Computed values

When VRu3 (I4/mmm) is calculated with optPBE-vdW, the average volume per atom is 13.8 Å³/atom.
We ran PET-MAD-S 1.6 (machine-learned potential) on B4CoFe2La2Pt (C222, orthorhombic) and found that its average volume per atom is 14.1 Å³/atom.
When Ge2Mn6P (P-62m, hexagonal) (spins ferromagnetic) is calculated with AM05, the net magnetic moment μ is 1.03 μ_B/atom.
When NiP2Si (P-4m2, tetragonal) is calculated with GAM, the density of states N(E) averaged over approximately E_F ± 0.2 eV is 0.419 states/eV per atom, the avg. Fermi velocity v_F is 4.639 10⁵ m/s, the modulus of rigidity (Hill average) is 51.49 GPa, the VRH-averaged elastic modulus E is 133.5 GPa, the stiffness matrix element C11 is 174.0 GPa and the stiffness matrix element C12 is 50.46 GPa.
We ran SevenNet-0 (machine-learned potential) on Mg3HgS2Se2 (R3m) (remark: without LO-TO splitting) and found that its highest Γ-point phonon frequency is 338 cm^-1.
We ran SCAN on AgInS2 (R-3m, rhombohedral) (at 16 GPa) (remark: doubtful: the gap is so narrow that the bands may be crossed or inverted) and found that its calculated energy gap is 0.09 eV. As measured, AgInS2 (chalcopyrite, I-42d) at ambient pressure has a band gap of 1.87 eV (direct).
When BaPd2Sb2Zr (P-3m1, trigonal) (-3% biaxial strain in the (0001) plane) is calculated with MACE-MPA-0 (machine-learned potential), the E(ε) − E(0) is 21.08 meV atom⁻¹ and the mean in-plane stress σ_∥ (positive = tensile) is -4.550 GPa.
We ran DFT-LDA on AgRh7 (Fm-3m, cubic) and found that its K_0 is 291 GPa.
We ran MACE-MPA-0 (machine-learned potential) on Co2In2SbSn (R3m, rhombohedral) and found that its modulus of rigidity (Hill average) is 41.32 GPa, its VRH-averaged elastic modulus E is 106.7 GPa, its stiffness matrix element C11 is 142.8 GPa, its stiffness matrix element C12 is 58.24 GPa, its stiffness matrix element C13 is 57.09 GPa and its stiffness matrix element C33 is 134.2 GPa.
When Cd3MgO4 (Pmmm, orthorhombic) is calculated with AM05, the density of states N(E) averaged over approximately E_F ± 0.2 eV is 0.085 states/eV per atom.
We ran HSE06+D3 on C2H3P (Cmc21, orthorhombic) (at 1.5 GPa) and found that its calculated energy gap is 4.21 eV.
We ran LDA+U on B2Co3Ho (P6/mmm, hexagonal) (remark: doubtful) and found that its density of states N(E) averaged over approximately E_F ± 0.2 eV is 0.553 states/eV per atom and its spin polarization near the Fermi level is -3.65 %.
We ran r²SCAN on Sc3Si (Pm-3m, cubic) and found that its crystallographic density D_x is 3.393 g cm⁻³, its average nearest-neighbor distance ⟨d_NN⟩ is 3.044 Å, its length of lattice vector a is 4.305 Å and its average Sc-site bond length (12 nearest neighbors) is 3.044 Å.
When FeCo2PtN (P4/mmm) (-2% biaxial strain in the (001) plane) is calculated with DFT-LDA, the average volume per atom is 10.2 Å³/atom.
We ran SevenNet-l3i5 (machine-learned potential) on Nb3Co2PdSi3 (P3m1) and found that its formation energy is -0.34 eV per atom.
When GeLiNaO6Te (R3, rhombohedral) (+2% biaxial strain in the (0001) plane) is calculated with GW (G0W0@r2SCAN), the calculated minimum vertical band gap is 6.025 eV.
We ran GGA-PBEsol on Mg3Mn3Se2Te4 (Cm, monoclinic) and found that its m_e* is 2.60 mₑ.
When As7Ga6In (R3, rhombohedral) (on the lattice of InGa6P7) is calculated with r²SCAN, the m_e* is 0.36 mₑ.
We ran HSE06+D3(BJ) on HfMoS2Te2 (P3m1, trigonal) and found that its calculated energy gap is 0.00 eV.
We ran GGA-PBEsol on Ag3HfS4Tl (P-43m, cubic) and found that its stiffness matrix element C44 is 1.86 GPa, its ν_H is 0.434 and its longitudinal wave velocity of the polycrystalline aggregate is 2.888 km/s.
When PbTe2Zn (R3m, rhombohedral) (-1% biaxial strain in the (0001) plane) is calculated with rVV10, the average volume per atom is 35.4 Å³/atom.
We ran r²SCAN on Au4Pt4Zr (I4/mmm, tetragonal) (+2.25% shear strain between [100] and [001]) and found that its calculated energy gap is 0.00 eV.
When dhcp Al (P63/mmc) (+2.25% biaxial strain in the (0001) plane, other dimensions held) is calculated with EAM (force field), the E(ε) − E(0) is 8.930 meV atom⁻¹ and the mean in-plane stress σ_∥ (positive = tensile) is 3.681 GPa.
We ran r2SCAN+rVV10 on In3Pd2PtZr3 (P-62m, hexagonal) and found that its density of states N(E) averaged over approximately E_F ± 0.2 eV is 0.376 states/eV per atom.